Calculated properties

cubic SrTiO3 [Pm-3m], Co on Ti's site / HSE / magnitude of the Co displacement from its lattice site for defect charge +3 0.24 Å